Simulation summary

H<sub>2</sub>S on GaN(0001) with F:top-Ga = 3:4 (adsorbed without dissociation, 0.95/nm²) was studied in r2SCAN+rVV10 (remark: the slab has an unscreened polarization field; a bond of the surface opens), where its shortest S-Ga bond length between adsorbate and surface equals 2.37 Å, its S-H(ads)···F hydrogen bond length (shortest, H···F) equals 1.74 Å and its largest-magnitude change in S-H bond length on adsorption (signed) equals 0.031 Å.